Calculated properties

Formula & Symmetry & Case & Method & Atomic magnetic moment of cobalt [Bohr magnetons] \\
\hline
Rh & Fm-3m & solute Co on the (111) surface, unreconstructed, with the B step (close-packed, with a triangular microfacet), on the vicinal (332) surface with terraces 12.3 Å wide, one Co per 8.0 Å of step, with Co attached to the step as an adatom & PBEsol & 2.0 \\